DFT results

[r2SCAN] amorphous In-Zn oxide (In:Zn = 5:1), O atom (bonded to 3 In and 1 Zn; 3.85 Å from the defect) at interstitial H (charge -1; as a hydroxyl; nearest metals In at 2.6 Å, In at 2.7 Å, In at 2.7 Å, In at 3.0 Å and In at 3.1 Å) (remark: not checked against measurements; a learned potential made the glass; it may ionize in a larger cell; metals trap two of the electrons, and in HSE06 such forms are almost never as stable as charge +1; includes a lasting rearrangement of the glass; without the cell's charged background, about 0.2 eV higher per unit of positive charge; with the core hole its sign may differ): initial-state O 1s binding-energy shift (relative to its element's mean in the defect-free film) = -0.14 eV, initial-state O 1s binding-energy shift (relative to the same atom without the defect) = -0.05 eV
[r2SCAN] low-density amorphous InGaZnO4 (5.53 g/cm³), O atom (bonded to 2 In and 1 Ga; 3.79 Å from the defect) at an O vacancy with one H 2.5 Å away (charge -1; as H on metal; the missing O was bonded to 4 In; the metals nearest to the vacant site are In at 1.9 Å, In at 2.0 Å, In at 2.5 Å, In at 2.7 Å and Ga at 3.6 Å) (remark: not checked against measurements; a learned potential made the glass; metals trap two of the electrons, and in HSE06 such forms are almost never as stable as charge +1; includes a lasting rearrangement of the glass; without the cell's charged background, about 0.2 eV higher per unit of positive charge; with the core hole its sign may differ): initial-state O 1s binding-energy shift (relative to its element's mean in the defect-free film) = 0.22 eV, initial-state O 1s binding-energy shift (relative to the same atom without the defect) = 0.07 eV
[r2SCAN] a-GaZnO (Ga:Zn = 2:1), O atom (bonded to 2 Ga and 1 Zn; 2.72 Å from the defect) at an O vacancy holding two H (charge +2; as one H on metal and a hydroxyl; the missing O was bonded to 2 Ga and 2 Zn; nearest metals Ga at 1.7 Å, Ga at 2.3 Å, Zn at 2.4 Å, Zn at 2.5 Å and Ga at 3.5 Å) (remark: not checked against measurements; a learned potential made the glass; without the cell's charged background, about 0.2 eV higher per unit of positive charge; with the core hole its sign may differ): initial-state O 1s binding-energy shift (relative to its element's mean in the defect-free film) = 0.01 eV, initial-state O 1s binding-energy shift (relative to the same atom without the defect) = -0.02 eV
[r2SCAN] amorphous In-Ga oxide (In:Ga = 1:5), O atom (bonded to 1 In and 2 Ga; 3.85 Å from the defect) at an O vacancy (charge +2; the missing O was bonded to 1 In and 2 Ga; nearest metals Ga at 2.1 Å, Ga at 2.4 Å, In at 2.5 Å, Ga at 3.6 Å and Ga at 3.6 Å) (remark: not checked against measurements; a learned potential made the glass; includes a lasting rearrangement of the glass; without the cell's charged background, about 0.2 eV higher per unit of positive charge; with the core hole its sign may differ): initial-state O 1s binding-energy shift (relative to its element's mean in the defect-free film) = -0.28 eV, initial-state O 1s binding-energy shift (relative to the same atom without the defect) = -0.10 eV
[r2SCAN] a-GaZnO (Ga:Zn = 1:1), O atom (bonded to 3 Ga and 1 Zn; to 2 Ga and 1 Zn without the defect; 2.88 Å from the defect) at interstitial H (charge -1; as a hydroxyl; nearest metals Zn at 2.4 Å, Zn at 2.5 Å, Ga at 2.6 Å, Zn at 2.7 Å and Ga at 2.9 Å) (remark: not checked against measurements; a learned potential made the glass; metals trap two of the electrons; without the cell's charged background, about 0.2 eV higher per unit of positive charge; with the core hole its sign may differ): initial-state O 1s binding-energy shift (relative to its element's mean in the defect-free film) = 0.27 eV, initial-state O 1s binding-energy shift (relative to the same atom without the defect) = 0.06 eV
[r2SCAN] amorphous mixed oxide of indium, gallium and zinc in the atomic proportions 2:1:3, O atom (bonded to 1 In and 3 Zn; 3.05 Å from the defect) at an O vacancy (charge 0; the missing O was bonded to 3 In and 1 Zn; nearest metals In at 2.2 Å, In at 2.3 Å, Zn at 2.4 Å, Zn at 3.2 Å and Zn at 3.2 Å) (remark: not checked against measurements; a learned potential made the glass; it may ionize in a larger cell; includes a lasting rearrangement of the glass; with the core hole its sign may differ): initial-state O 1s binding-energy shift (relative to its element's mean in the defect-free film) = 0.36 eV, initial-state O 1s binding-energy shift (relative to the same atom without the defect) = 0.21 eV
[r2SCAN] amorphous In-Ga-Zn oxide (In:Ga:Zn = 2:1:2), O atom (bonded to 1 In, 1 Ga and 2 Zn; 3.54 Å from the defect) at an O vacancy with one H 2.2 Å away (charge -1; as H on metal; the missing O was bonded to 2 In and 1 Zn; the metals nearest to the vacant site are Zn at 1.7 Å, In at 2.0 Å, In at 2.4 Å, Zn at 2.9 Å and Ga at 3.5 Å) (remark: not checked against measurements; a learned potential made the glass; metals trap two of the electrons, and in HSE06 such forms are almost never as stable as charge +1; without the cell's charged background, about 0.2 eV higher per unit of positive charge; with the core hole its sign may differ): initial-state O 1s binding-energy shift (relative to its element's mean in the defect-free film) = 0.42 eV, initial-state O 1s binding-energy shift (relative to the same atom without the defect) = 0.04 eV
[r2SCAN] amorphous mixed oxide of indium, gallium and zinc in the atomic proportions 4:1:1, O atom (bonded to 1 In, 1 Ga and 1 Zn; to 2 In and 1 Ga without the defect; 1.99 Å from the defect) at an O vacancy (charge +2; the missing O was bonded to 2 In, 1 Ga and 1 Zn; nearest metals Zn at 2.2 Å, Ga at 2.3 Å, In at 2.5 Å, In at 2.5 Å and Ga at 3.2 Å) (remark: not checked against measurements; a learned potential made the glass; includes a lasting rearrangement of the glass; without the cell's charged background, about 0.2 eV higher per unit of positive charge; with the core hole its sign may differ): initial-state O 1s binding-energy shift (relative to its element's mean in the defect-free film) = 0.01 eV, initial-state O 1s binding-energy shift (relative to the same atom without the defect) = -0.06 eV
[r2SCAN] amorphous Ga-Zn oxide (Ga:Zn = 5:1), O atom (bonded to 3 Ga; 3.09 Å from the defect) at an O vacancy with one H 2.2 Å away (charge -1; as H on metal; the missing O was bonded to 2 Ga and 1 Zn; the metals nearest to the vacant site are Ga at 1.6 Å, Ga at 1.7 Å, Zn at 2.4 Å, Ga at 3.0 Å and Ga at 3.1 Å) (remark: not checked against measurements; a learned potential made the glass; metals trap two of the electrons; without the cell's charged background, about 0.2 eV higher per unit of positive charge; with the core hole its sign may differ): initial-state O 1s binding-energy shift (relative to its element's mean in the defect-free film) = 0.24 eV, initial-state O 1s binding-energy shift (relative to the same atom without the defect) = 0.03 eV
[r2SCAN] amorphous mixed oxide of indium, gallium and zinc in the atomic proportions 1:2:1, O atom (bonded to 1 In and 2 Zn; to 2 In and 2 Zn without the defect; 2.75 Å from the defect) at an O vacancy (charge +2; the missing O was bonded to 1 In, 1 Ga and 1 Zn; nearest metals Ga at 1.9 Å, Zn at 2.1 Å, In at 3.0 Å, In at 3.1 Å and In at 3.4 Å) (remark: not checked against measurements; a learned potential made the glass; the structure isn't a minimum in HSE06; includes a lasting rearrangement of the glass; without the cell's charged background, about 0.2 eV higher per unit of positive charge; with the core hole its sign may differ): initial-state O 1s binding-energy shift (relative to its element's mean in the defect-free film) = -0.17 eV, initial-state O 1s binding-energy shift (relative to the same atom without the defect) = -0.53 eV
[r2SCAN] In2O3 in the amorphous phase, O atom (bonded to 3 In; 2.68 Å from the defect) at an O vacancy holding two H (charge 0; as two H on metals; the missing O was bonded to 4 In; nearest metals In at 2.1 Å, In at 2.2 Å, In at 2.4 Å, In at 2.9 Å and In at 3.9 Å) (remark: not checked against measurements; a learned potential made the glass; with the core hole its sign may differ): initial-state O 1s binding-energy shift (relative to its element's mean in the defect-free film) = 0.04 eV, initial-state O 1s binding-energy shift (relative to the same atom without the defect) = -0.29 eV
[r2SCAN] amorphous mixed oxide of indium, gallium and zinc in the atomic proportions 1:3:2, O atom (bonded to 1 In and 2 Ga; 2.53 Å from the defect) at an O vacancy (charge +2; the missing O was bonded to 1 In, 2 Ga and 1 Zn; nearest metals In at 2.0 Å, Ga at 2.3 Å, Zn at 2.4 Å, Ga at 2.4 Å and In at 2.7 Å) (remark: not checked against measurements; a learned potential made the glass; includes a lasting rearrangement of the glass; without the cell's charged background, about 0.2 eV higher per unit of positive charge; with the core hole its sign may differ): initial-state O 1s binding-energy shift (relative to its element's mean in the defect-free film) = 0.19 eV, initial-state O 1s binding-energy shift (relative to the same atom without the defect) = 0.44 eV